hexagonal boron nitride, nearest-neighbor C_N–O_N pair, at the measured lattice, charge 0, atom: B with 1 C at 1.43 Å, 1 N at 1.43 Å and 1 O at 1.54 Å, 1.4 Å from the defect; PBEsol ΔSCF on r2SCAN geometries (remark: such values missed their lab check, which had only other elements); core-level B 1s binding-energy shift (relative to the perfect crystal): -0.57 eV